DFT results

formula & symmetry & functional & E_form(RPA) normalised by the number of Li atoms [eV] \\
\hline
LiCu2Ga & Fm-3m & derived from the RPA on formation and cohesion (on PBEsol's orbitals) & -0.86 \\
tetragonal LiCu5Si2 & P4/mmm & derived from the RPA on formation and cohesion (on PBEsol's orbitals) & -0.84 \\
Li4Sn & R-3m & derived from the RPA on formation and cohesion (on PBEsol's orbitals) & -0.48 \\
B2 LiPd & - & derived from the RPA on formation and cohesion (on PBEsol's orbitals) & -0.78 \\
Heusler LiNi2Ge & Fm-3m & derived from the RPA on formation and cohesion (on PBEsol's orbitals) & -1.38 \\
orthorhombic Li5Sn & Cmcm & derived from the RPA on formation and cohesion (on r2SCAN's orbitals) & -0.39 \\
Li9Pd2 & C2/m & derived from the RPA on formation and cohesion (on PBEsol's orbitals) & -0.23 \\
triclinic Li9Ge2 & P-1 & derived from the RPA on formation and cohesion (on PBEsol's orbitals) & -0.34 \\
beta-Li3Sb & - & derived from the RPA on formation and cohesion (on PBEsol's orbitals) & -0.97 \\